Calculated properties

CdO3Ra2 (No. 71) / r2SCAN+rVV10 / calculated density: 8.46 g/cc / signed distance to the hull of all other phases (positive above): 53 meV/atom / E_coh: 4.33 eV per atom
Ru3Th4 (No. 220) / r²SCAN / shear modulus of elasticity: 23 GPa / E: 64 GPa
Ca16PbSi7O32 (Pm) / PBE0 / magnetic moment: 0.00 μ_B/atom
Be2GeTe4 (No. 112) / r2SCAN+rVV10 / incompressibility: 45 GPa